First-principles data

r²SCAN+U gives RbPuF$_6$ in #148 a formation energy per atom of -3.37 eV per atom.
r2SCAN meta-GGA predicts that CuBa₂SbO₆ in I4/mmm, no. 139 has a barium 5p occupation number per atom of 5.9, a normalized first moment of the occupied Ba 5p projected density of states about E$_F$ of -10.51 eV, a copper 3d occupation number per atom of 9.0, a normalized first moment of the occupied Cu 3d projected density of states about E$_F$ of -2.96 eV, an antimony 5s occupation number per atom of 0.7 and a normalized first moment of the occupied Sb 5s projected density of states about E$_F$ of -8.32 eV.